Calculated properties

tetragonal La₂SbO₂ (I4/mmm) by SevenNet-l3i5 (machine-learned potential) → E_f -2.7 eV/atom
rhombohedral AlCo (R3̄m), moments aligned ferromagnetically by rSCAN (remark: doubtful: it includes the strain energy of another functional's geometry) → E_f -0.2 eV/atom; vs observed: AlCo (ξ): formation enthalpy -110 kJ/mol
orthorhombic VCrLiO₅ (Pmn2₁) by PBE+U → E_f -2.2 eV/atom
orthorhombic Ni₆PtFe (Pmm2) by DFT-LDA (remark: doubtful: it includes the strain energy of another functional's geometry) → E_f 0.0 eV/atom